Simulation summary

| formula | case | functional | remark | peak absorption cross section at the oxygen K edge (1st peak out of 3) [Mb] | O K-edge absorption cross section at the 2nd of 3 peaks [Mb] | photoabsorption cross-section σ at the 3rd of 3 O K-edge peaks [Mb] |
|---|---|---|---|---|---|---|
| amorphous In-Ga mixed oxide with a molar In-to-Ga ratio of 2:1 | O atom (neighbours Ga at 1.87 Å (which has 5 O), In at 2.07 Å (6 O), In at 2.07 Å (5 O)), pristine, quenched model 8, 1 eV broadening, energies calibrated against the measured ZnO peak | LAK with a full core hole on r²SCAN geometries | not checked against measurements; a learned potential made the glass | 1.05 | 0.53 | 0.49 |